{"compound": "GaBP2", "space_group": "P3m1", "system": "-0.8% biaxial strain in the (11-20) plane", "method": "DFT (PBEsol)", "theoretical electronic band gap [eV]": 0.00}
{"compound": "orthorhombic NiInLi2F8", "space_group": "Cmmm", "method": "hybrid DFT (HSE06)", "total magnetic moment per atom [μ_B/atom]": 0.08}
{"compound": "rhombohedral VNbCu2O6", "space_group": "R3", "system": "-3% uniaxial strain along [0001]", "method": "EV93", "theoretical electronic band gap [eV]": 0.73}
{"compound": "tetragonal Pd2CaBaSi2", "space_group": "P4mm", "method": "LAK", "density of electronic states g(E) within roughly 0.2 eV on either side of the Fermi level [states/eV per atom]": 0.633}
{"compound": "monoclinic In3AsS3", "space_group": "Cm", "method": "MACE-MPA-0 (machine-learned potential)", "volume [A^3/atom]": 29.0}
{"compound": "NiO", "system": "sheet", "method": "DFT (PBEsol)", "total magnetic moment per atom [μ_B/atom]": 0.53}
{"compound": "tetragonal Al8Ga4PtNiLa2", "space_group": "I4/mmm", "method": "PET-OMat-S (machine-learned potential)", "K0 [GPa]": 84}
{"compound": "tetragonal In5RuU", "space_group": "P4/mmm", "method": "DFT (PBEsol)", "remark": "not the ground state", "volume [A^3/atom]": 22.2}